First-principles data

Fe7Co (Im-3m) | the RPA on formation and cohesion (on r2SCAN's orbitals) | cohesive energy by the RPA 4.28 eV per atom
Li4(OH)3Br (P21/m) | the RPA on formation and cohesion (on r2SCAN's orbitals) | cohesive energy by the RPA 3.64 eV per atom | formation energy by the RPA -1.71 eV per atom
C2SF6 (P21/m) | the RPA on formation and cohesion (on r2SCAN's orbitals) | cohesive energy by the RPA 3.35 eV per atom | formation energy by the RPA -0.99 eV per atom
PbFCl-type barium fluorobromide | the RPA on formation and cohesion (on r2SCAN's orbitals) | cohesive energy by the RPA 4.65 eV per atom | formation energy by the RPA -3.42 eV per atom
HfTi3N (Pm-3m) | the RPA on formation and cohesion (on r2SCAN's orbitals) | cohesive energy by the RPA 5.66 eV per atom
tetragonal pentatungsten trisilicide | the RPA on formation and cohesion (on r2SCAN's orbitals) | cohesive energy by the RPA 7.07 eV per atom | formation energy by the RPA -0.125 eV per atom [lab value: formation enthalpy = -135.1 kJ/mol (tetragonal, 298 K)]
SrPd2As2 (I4/mmm) | the RPA on formation and cohesion (on r2SCAN's orbitals) | cohesive energy by the RPA 3.67 eV per atom
Zr2Se3S3 (Pm) | the RPA on formation and cohesion (on r2SCAN's orbitals) | cohesive energy by the RPA 4.72 eV per atom